Simulation summary

According to r2SCAN, MgPd$_2$Zn$_2$ [P4/mbm, No. 127] has a magnitude of C$_Q$(Pd) of 81.0 MHz, a highest ν$_{NQR}$(Pd) of 23.0 MHz, a V$_{zz}$ at the Zn nucleus of -3.56 ×10²¹ V/m², an electric field gradient asymmetry η at the zinc nucleus of 0.31, a magnitude of C$_Q$(Zn) of 10.5 MHz and a highest ν$_{NQR}$(Zn) of 3.09 MHz.
According to r²SCAN+rVV10, CsCoNpS3 [Cmcm] has a magnitude of C$_Q$(Co) of 34.6 MHz and a highest ν$_{NQR}$(Co) of 7.33 MHz.
At the r2SCAN level, ordered Cr$_3$Ga$_{0.5}$Al$_{0.5}$ [Pm-3, No. 200] shows a magnitude of C$_Q$(Ga) of 11.1 MHz, a highest ν$_{NQR}$(Ga) of 5.57 MHz, a V$_{zz}$ at the Al nucleus of 0.77 ×10²¹ V/m², an electric field gradient asymmetry η at the aluminum nucleus of 0.00, a magnitude of C$_Q$(Al) of 2.73 MHz and a highest ν$_{NQR}$(Al) of 0.819 MHz.
According to r2SCAN, CuAl [Cmcm, No. 63] has a magnitude of C$_Q$(Al) of 2.01 MHz and a highest ν$_{NQR}$(Al) of 0.550 MHz.
At the r²SCAN+rVV10 level, C$_{15}$H$_{13}$KN$_2$OS$_2$ [P-1, No. 2] shows a magnitude of C$_Q$(O) of 10.1 MHz and a highest ν$_{NQR}$(O) of 2.94 MHz.
According to r²SCAN+rVV10, Ba$_6$BiAs$_2$Br$_3$ [C2/m, No. 12] has a magnitude of C$_Q$(As) of 24.2 MHz and a highest ν$_{NQR}$(As) of 12.2 MHz.
At the r2SCAN level, Fe$_6$GaGe [P-6m2, No. 187] shows a magnitude of C$_Q$(Ge) of 2.18 MHz and a highest ν$_{NQR}$(Ge) of 0.364 MHz.
According to r²SCAN+rVV10, C$_{16}$H$_{18}$BrNO$_2$ [P2$_1$, No. 4] has a magnitude of C$_Q$(Br) of 537 MHz and a highest ν$_{NQR}$(Br) of 269 MHz.
At the r2SCAN level, ScIrPtIn [I-4m2, No. 119] shows a magnitude of C$_Q$(In) of 9.78 MHz and a highest ν$_{NQR}$(In) of 1.63 MHz.
According to r2SCAN, Li2CaHfF8 [I-4] has a magnitude of C$_Q$(Hf) of 410 MHz and a highest ν$_{NQR}$(Hf) of 87.8 MHz.
According to r²SCAN+rVV10, NaSrIrCl6 [P-31c] has a magnitude of C$_Q$(Sr) of 31.3 MHz, a highest ν$_{NQR}$(Sr) of 5.22 MHz, a V$_{zz}$ at the Cl nucleus of 19.1 ×10²¹ V/m², an electric field gradient asymmetry η at the chlorine nucleus of 0.28, a magnitude of C$_Q$(Cl) of 37.7 MHz and a highest ν$_{NQR}$(Cl) of 19.1 MHz.
According to r2SCAN, SrTiF$_6$·2H$_2$O [P2$_1$/c, No. 14] has a magnitude of C$_Q$(Ti) of 6.27 MHz and a highest ν$_{NQR}$(Ti) of 1.32 MHz.
According to r2SCAN, Zr4ON [C2/c] has a magnitude of C$_Q$(N) of 0.451 MHz and a highest ν$_{NQR}$(N) of 0.383 MHz.
At the r2SCAN level, Sr$_2$Mg$_2$Cu [C2/c, No. 15] shows a magnitude of C$_Q$(Mg) of 3.04 MHz, a highest ν$_{NQR}$(Mg) of 0.885 MHz, a V$_{zz}$ at the Cu nucleus of -1.17 ×10²¹ V/m², an electric field gradient asymmetry η at the copper nucleus of 0.17, a magnitude of C$_Q$(Cu) of 6.24 MHz and a highest ν$_{NQR}$(Cu) of 3.13 MHz.
At the r2SCAN level, MgPd3Sb [P2/m] shows a magnitude of C$_Q$(Sb) of 182 MHz and a highest ν$_{NQR}$(Sb) of 50.0 MHz.
At the r2SCAN level, NbFeNiRu [Pmmm, No. 47] shows a magnitude of C$_Q$(Ru) of 68.0 MHz and a highest ν$_{NQR}$(Ru) of 20.3 MHz.
At the r²SCAN+U level, FrFeVF$_6$ [Imma, No. 74] shows a magnitude of C$_Q$(V) of 10.6 MHz and a highest ν$_{NQR}$(V) of 2.26 MHz.
At the r2SCAN level, SrMg2Zn2Si2 [R-3m] shows a magnitude of C$_Q$(Mg) of 0.940 MHz, a highest ν$_{NQR}$(Mg) of 0.282 MHz, a V$_{zz}$ at the Zn nucleus of 3.83 ×10²¹ V/m², an electric field gradient asymmetry η at the zinc nucleus of 0.00, a magnitude of C$_Q$(Zn) of 11.3 MHz and a highest ν$_{NQR}$(Zn) of 3.39 MHz.
At the r²SCAN+rVV10 level, KSr$_2$YI$_8$ [P2/m, No. 10] shows a magnitude of C$_Q$(Sr) of 9.30 MHz, a highest ν$_{NQR}$(Sr) of 1.44 MHz, a V$_{zz}$ at the Y nucleus of 3.68 ×10²¹ V/m² and an electric field gradient asymmetry η at the yttrium nucleus of 0.24.
According to r2SCAN, ferroelectric RDP (RbH$_2$PO$_4$) has a magnitude of C$_Q$(H) of 0.131 MHz, a highest ν$_{NQR}$(H) of 0.103 MHz, a V$_{zz}$ at the P nucleus of -4.01 ×10²¹ V/m² and an electric field gradient asymmetry η at the phosphorus nucleus of 0.54.
According to r2SCAN, NiPdAuIn [Pmmm, No. 47] has a magnitude of C$_Q$(Pd) of 112 MHz, a highest ν$_{NQR}$(Pd) of 33.5 MHz, a V$_{zz}$ at the In nucleus of -1.83 ×10²¹ V/m², an electric field gradient asymmetry η at the indium nucleus of 0.86, a magnitude of C$_Q$(In) of 34.2 MHz and a highest ν$_{NQR}$(In) of 5.35 MHz.
According to r²SCAN+rVV10, BaZnOTe [P63mc] has a magnitude of C$_Q$(Zn) of 21.5 MHz, a highest ν$_{NQR}$(Zn) of 6.44 MHz, a V$_{zz}$ at the O nucleus of 5.93 ×10²¹ V/m², an electric field gradient asymmetry η at the oxygen nucleus of 0.00, a magnitude of C$_Q$(O) of 3.67 MHz and a highest ν$_{NQR}$(O) of 1.10 MHz.
At the r²SCAN+rVV10 level, C$_{15}$H$_{14}$F$_2$N$_2$O [P2$_1$2$_1$2, No. 18] shows a magnitude of C$_Q$(N) of 4.63 MHz, a highest ν$_{NQR}$(N) of 3.78 MHz, a V$_{zz}$ at the F nucleus of 27.4 ×10²¹ V/m² and an electric field gradient asymmetry η at the fluorine nucleus of 0.16.
According to r2SCAN, K$_2$CeAs$_2$O$_6$ [P-3m1, No. 164] has a magnitude of C$_Q$(O) of 5.75 MHz and a highest ν$_{NQR}$(O) of 1.72 MHz.